Calculated properties

transition-state theory on rev-vdW-DF2//r2SCAN+rVV10 predicts that the reaction O-H* + Ni(dmap)2 → O-Ni(dmap)* + Hdmap (first ligand exchange; dmap = 1-dimethylamino-2-propoxo) on α-cristobalite SiO<sub>2</sub>(101) terminated by 4.9 non-geminal single silanol groups per nm² (slab model with a 1.63 nm² lateral cell) (remark: r2SCAN+rVV10 missed its lab check on barriers; a lower path may exist; a spin crossing wasn't calculated; the products lie above the transition state) has a log10 of the rate constant in s⁻¹ from the adsorbed state at 100 °C of 0.5, a log10 of the rate constant in s⁻¹ from the adsorbed state at 200 °C of 3.2, a log10 of the rate constant in s⁻¹ from the adsorbed state at 300 °C of 4.9 and a log10 of the rate constant in s⁻¹ from the adsorbed state at 400 °C of 6.1.
DFT (PBEsol) predicts that monolayer MoS<sub>2</sub> with an adsorbed Re_5 cluster (lowest-energy isomer identified, without surface reaction) (remark: the same calculation in r2SCAN+rVV10 missed its lab check; the intact adatom is only metastable; rests on an intact structure that is metastable against reacting with the surface; the program warned about an electronic state) has an energy required to detach a single atom from the cluster onto the bare surface as an isolated adatom of 3.60 eV.
G₀W₀@r2SCAN + r2SCAN relaxation energies predicts that a substitutional Pd impurity at the Ta site in anosovite-type Ta<sub>3</sub>N<sub>5</sub> (4c site, 6-fold coordinated by nitrogen, average site–N distance 2.08 Å) (remark: a lower state may be missing; less sure for a partly filled d or f shell; not converged with the cell's size; not checked against measurements) has a (-/2-) double acceptor level above the valence band of 1.29 eV and a (2-/3-) triple acceptor level above the valence band of 1.53 eV.
rev-vdW-DF2 predicts that Pt(111) with adsorbed CH<sub>3</sub>N(CH)CH has a shortest C–Pt bond length between adsorbate and surface of 1.92 Å, a longest C-H bond length in the adsorbate of 1.10 Å and a longest C-N bond length in the adsorbate of 1.47 Å.
DFT (r2SCAN) gives an O vacancy with two H 2.4 and 2.7 Å away (charge +1; as H2; the missing O was bonded to 1 In, 1 Ga and 1 Zn; the metals nearest to the vacant site are Ga at 2.0 Å, Zn at 2.0 Å, In at 2.9 Å, Ga at 3.1 Å and Ga at 3.2 Å) in non-crystalline In–Ga–Zn oxide with [In]:[Ga]:[Zn] = 1:2:1 (remark: not checked against measurements; a learned potential made the glass; this form is never the stable one in HSE06) an overall ESR hyperfine broadening from In, Ga and H nuclei (standard deviation σ) of 82.4 mT, an rms EPR linewidth ΔB<sub>rms</sub> (whole pattern, In, Ga and H hyperfine structure, top-contributing nucleus left out) of 12.8 mT and an unpaired-spin participation ratio relative to the cell size (about 170 atoms) of 0.032.
hybrid DFT (HSE06) predicts that a substitutional nitrogen impurity (N_O) in an amorphous oxide of Ga and Zn in the atomic ratio 1:1 (O site originally coordinated by two Ga at 1.85 and 1.89 Å and one Zn at 1.97 Å) (remark: a learned potential made the glass; not checked against measurements, and a related check on crystals missed; a single hole may be bound too weakly; one site in one model; includes a lasting rearrangement of the glass) has a (0/-) acceptor level below the conduction band of 1.62 eV and a (0/-) acceptor level above the valence band of 1.21 eV.
r2SCAN+rVV10 predicts that an orthorhombic (Pca2_1) Hf<sub>0.5</sub>Zr<sub>0.5</sub>O<sub>2</sub>(111) ferroelectric capacitor with Ru(0001) electrodes at zero bias (6 cation planes thick, ordered alloy, hcp Ru strained to fit the film, abrupt single-domain model, polarization counted from cubic fluorite, with Zr in place of all the outermost cations at its top interface, polarized away from the top interface, at the interface that the polarization points toward) (remark: not checked against measurements) has a d(outermost film cations–first electrode plane) of 2.80 Å, a buckling of the first electrode layer of 0.16 Å, a total Bader charge in the interface-side half of the electrode slab of -0.76 e/nm², an avg. Bader charge, outermost film O of -1.27 e and a signed distance from the film's outermost cation plane to its outermost oxygen atom (outward positive) of 0.79 Å.
DD-PBE0 on r2SCAN geometries predicts that interstitially incorporated Co in amorphous Ta<sub>2</sub>O<sub>5</sub> (averaged over the lowest-energy site in each cell) (remark: not checked against measurements; a learned potential made the glass; charge or spin leaves the guest in some cells; an electronic state is unsure) has a (+/0) donor level above the valence band of 4.71 eV.
ωB97X-D3(BJ) gives gaseous Sc(NH2)3 a dipole moment of 0.00 D.
PBE0-D3(BJ)//ωB97X-D3(BJ) gives gaseous WH2(CH3C(O)O)Cp a spin-state energy of the triplet with respect to the singlet of 22.6 kJ mol⁻¹.
hybrid DFT (HSE06) gives the complex formed by a substitutional S impurity at the C site and the C self-interstitial in 4H-SiC (4H polytype, charge +1, spin 1/2, on the hexagonal site of C, about C1 symmetry, nucleus: Si with 3 C at 1.80 to 1.85 Å and 1 S at 2.19 Å, 2.31 Å from the atom with the most spin) (remark: the isotropic part lacks core polarization) a weakest principal silicon-29 hyperfine coupling of -50.7 MHz, a median-magnitude eigenvalue of A(²⁹Si) of -53.3 MHz and a ²⁹Si A-tensor eigenvalue of greatest magnitude of -68.2 MHz.
DFT (LDA) predicts that perovskite SrHfO3 with 2 In for Hf and 1 O vacancy in 8 formula units (lowest arrangement found, stress-free, space group Pm, pseudocubic axes a ≤ b ≤ c, single domain at 0 K and fixed strain) (remark: the same calculation in r2SCAN+rVV10 missed its lab check) has a smallest principal value of the zero-frequency dielectric tensor of 21.1, an intermediate principal static dielectric constant of 23.7 and a static relative permittivity ε<sub>r</sub> (maximum principal value) of 25.8.
transition-state theory with Eckart tunneling on CCSD(T)//ωB97X-D3(BJ) gives the vapor-phase conversion of ScCl<sub>3</sub> to Sc(CH<sub>3</sub>C(O)O)Cl<sub>2</sub> by protonolysis with CH<sub>3</sub>C(O)OH (byproduct HCl) (remark: the same calculation in ωB97M-V missed its lab check on rates; in ωB97M-V at 300 °C it's limited by collisions, so only an upper bound; overstated, as the saddle lies below the reactants; its basis overbinds saddles with such heavy atoms, so the barrier is probably too low) a log₁₀ of the second-order rate constant (cm³ molecule⁻¹ s⁻¹) in the infinite-pressure limit at 100 °C of -9.5, a log₁₀ of the second-order rate constant (cm³ molecule⁻¹ s⁻¹) in the infinite-pressure limit at 200 °C of -9.4, a log₁₀ of the second-order rate constant (cm³ molecule⁻¹ s⁻¹) in the infinite-pressure limit at 300 °C of -9.4 and a log₁₀ of the second-order rate constant (cm³ molecule⁻¹ s⁻¹) in the infinite-pressure limit at 400 °C of -9.4.
DD-r2SCAN predicts that the complex formed by a substitutional N impurity at the O site and an O vacancy in baddeleyite-type HfO<sub>2</sub> (at O sites with 4 Hf neighbors (average 2.20 Å) and 4 Hf neighbors (average 2.20 Å), spin moment 0 μB in the -1 charge state and 1 μB in the -2 charge state, with the -2 charge state in a metastable structure) (remark: the pair isn't bound at some charges; the host also self-traps holes; such values missed their lab check) has a full width at half maximum of the emission band at 0 K for hole capture at charge -2 of 0.48 eV.
HISS predicts that interstitial H near the Al<sub>2</sub>O<sub>3</sub>–InAs(001) interface (In-terminated InAs) (2.1 Å into the InAs from interface 2, the lower cation-terminated (001) face of InAs against Al2O3, bonded to 1 As at charge +1, bonded to 1 In at charge -1, Fermi level at the VBM of InAs, against H2 molecules) (remark: one site in one model; includes a wider rearrangement of the stack; not converged with the cell's size; not checked against measurements) has a formation energy of the defect with charge q = +1 of -0.41 eV and a formation energy of the defect with charge q = -1 of 1.20 eV.
r2SCAN+rVV10 gives the reaction Si-O + H2S → Si-SH + H-O of one molecule with one Si-O bond in phosphosilicate glass with one P to eight Si (modelled as Si32P4O74) (at one 1.63 Å bond picked for a low product, with the attacked Si bonded to 4 O, and the leaving O to 2 Si at an angle of 137° to the bond, at the transition state) (remark: the glass is a bond-switching model) a QTAIM charge of the attacked Si center of 3.19 e, a Bader effective charge of the departing O atom of -1.53 e, a Bader effective charge of the S atom originating from the molecule of -0.50 e and a Bader effective charge of the H atom that undergoes transfer of 0.56 e.
r2SCAN+rVV10//rev-vdW-DF2 gives the reaction SiH3OC(CH3)(CHC(CH3)(O))* → SiH2OC(CH3)(CHC(CH3)(O))* + H* on Ir(100) (remark: not checked against measurements; a lower, chelated state may have been missed) a ΔE of reaction with adsorbates at infinite separation of -2.33 eV.
DD-PBE0 on HSE06 geometries gives the complex formed by a substitutional C impurity at the O site and a substitutional C impurity at the O site in ZrHfO<sub>4</sub> (Pc, no. 7) (polar orthorhombic phase, Hf and Zr in alternate (001) planes, charge -1, spin 1/2, on the O site with 2 Hf and 2 Zr at a mean 2.19 Å and the O site with 2 Hf and 2 Zr at a mean 2.19 Å, about C1 symmetry, nucleus: Zr with 6 O at 2.04 to 2.76 Å and 2 C at 2.17 to 2.21 Å, 2.21 Å from the atom with the most spin) (remark: hardly checked against measurements for such a metal; this charge is never the stable one; the isotropic part lacks core polarization) a b(⁹¹Zr) (axial hf coupling, A∥ = a + 2b) of 1.03 MHz.
DFT (r2SCAN) predicts that an O atom (bonded to 3 In and 1 Zn; 2.58 Å from the defect) at an O vacancy holding one H (charge -1; as H on metal; the missing O was bonded to 2 In and 1 Ga; nearest metals Ga at 1.6 Å, In at 1.7 Å, In at 2.4 Å, Zn at 3.3 Å and Zn at 3.7 Å) in non-crystalline In–Ga–Zn oxide with [In]:[Ga]:[Zn] = 5:1:6 (remark: not checked against measurements; a learned potential made the glass; it may ionize in a larger cell; metals trap two of the electrons, and in HSE06 such forms are almost never as stable as charge +1; without the cell's charged background, about 0.2 eV higher per unit of positive charge; with the core hole its sign may differ) has an O 1s BE shift (initial state only) vs. mean O BE of the defect-free film of -0.12 eV and an O 1s BE shift (initial state only, same atom, defective minus pristine) of -0.10 eV.
harmonic transition-state theory on RPBE//rev-vdW-DF2 predicts that the reaction H2O* → OH* + H* on Mo(110) precovered with 1.7 PhEt per nm² (1.75 nm² cell, PhEt: ethylbenzene) (remark: the search may have missed a lower arrangement of the layer; any barrier to entering the layer is left out) has a log10(s<sub>r</sub>) at 300 °C, with s<sub>r</sub> the reactive sticking coefficient without blocking by the layer of -7.2.
RPA@PBEsol//r2SCAN+rVV10 gives the reaction OH(surface) + HBr(g) → Br(surface) + H2O(g) on hydroxylated monoclinic ZrO<sub>2</sub> (001) slab, 7.5 bridging OH per nm², 1.9 OH per nm² replaced by Br (periodic surface cell, 1.07 nm² in area) (remark: not checked against measurements) an average reaction energy from zero to this coverage of 0.00 eV.
DD-PBE0 predicts that an interstitial O2 molecule in amorphous In-Ga-Zn oxide (In:Ga:Zn = 5:1:3) (mean over sites beside voids) (remark: a learned potential made the glass; not checked against measurements, and a related check on crystals missed) has an effective correlation energy U_eff of 0.53 eV.
hybrid DFT (HSE06) predicts that Ga on As's site next to Si on As's site in zinc-blende GaAs (F-43m) (in its lowest form at each charge) (remark: the spin is unsure) has a CTL (+1/0) referenced to the valence band edge, cell volume changed hydrostatically by -1.5% of 0.088 eV, a CTL (+1/0) referenced to the valence band edge, cell volume changed hydrostatically by +1.5% of 0.109 eV, a CTL (+1/0) from the valence band edge at -1% strain, [110] uniaxial loading, most favourable orientation of 0.025 eV and a CTL (+1/0) from the valence band edge at +1% strain, [110] uniaxial loading, most favourable orientation of 0.035 eV.
RPBE//rev-vdW-DF2 predicts that SiH<sub>2</sub>I<sub>2</sub> adsorbed on the Ni/Si-terminated (111) surface of NiSi at an acetylacetonate precoverage of 1.9 nm⁻² (1.54 nm² cell, acac: acetylacetonate) (remark: the same calculation in rev-vdW-DF2 missed its lab check on clean surfaces) has an adsorption energy, with more negative values meaning stronger binding of 0.42 eV.